{"compound": "MgAl2TeSe3", "space_group": "P2/m", "method": "r2SCAN+rVV10", "bulk modulus [GPa]": 32}